First-principles data

formula	space group	case	method	remark	result
LaRhSi2	P21/m, monoclinic	neutral antisite Rh on the Si sublattice (3-fold site), 32-atom cell	r2SCAN+rVV10	-	density of states N(E) averaged over approximately E_F ± 0.4 eV 0.480 states/eV per atom
Na2LiCoH6	Fm-3m	(110) surface, 9.9 Å film	HSE	-	theoretical smallest valence-to-conduction band gap at the same k-point 4.238 eV
Ag10In3Sb2Sn	Pm, monoclinic	-	GGA-PBEsol	-	density of states N(E) averaged over approximately E_F ± 0.4 eV 0.319 states/eV per atom
AlCa2Ge3Pd4	P-4m2, tetragonal	neutral Pd-site vacancy (site 3 of 3), 30-atom cell, from the pure elements	r²SCAN	-	defect formation energy 1.86 eV
V2Zr	P63/mmc, hexagonal	substitutional Ti impurity at the vanadium site (site 2 of 2), 1 in 24	r²SCAN	-	c 8.191 Å; doped-site bond distance d_avg, averaged over the 6 nearest neighbours 2.706 Å; per-atom volume change ΔV/V_0 0.760 %
Co7Fe	Fm-3m, cubic	-	PBEsol+DMFT	-	largest screened d-shell local moment in the paramagnetic phase 1.924 Bohr magnetons; max. d-shell μ_inst 2.426 Bohr magnetons
InNiY	P-62m, hexagonal	-	HSE	doubtful: it includes the strain energy of another functional's geometry	ΔE_f -0.59 eV atom⁻¹
Ag2BaIn2	Cmme, orthorhombic	-	GGA-PBEsol	-	density of states N(E) averaged over approximately E_F ± 0.4 eV 0.604 states/eV per atom